With r2SCAN+rVV10, we obtain for a top Ga atom (originally bonded to 3 N and 2 Cl) carrying 2 acnac (the surface has 2 Cl fewer; acnac = 4-iminopent-2-en-2-olate) on GaN(0001) with Cl:Ga(top) = 3:4 (surface area of 1.05 nm² per cell) (remark: a state is an ion pair, not a neutral adsorbed molecule; a state may be metastable; crowded by its periodic images; the polar slab has an unscreened field) an atoms-in-molecules (AIM) Bader charge of Ga of 1.90 e, a net Bader charge of all ligands of -1.06 e, a Ga atom outward displacement of 4.42 Å and a number of remaining Ga–surface bonds of 0.